Computed values

Q: What does r2SCAN+rVV10//rev-vdW-DF2 give for the surface step CH2CHCHCH* + O* → CH2CHCCH* + OH* on the (100) face of rhodium (remark: the same calculation in rev-vdW-DF2 missed its lab check)?
A: The activation barrier from the separately adsorbed reactants is 1.37 eV.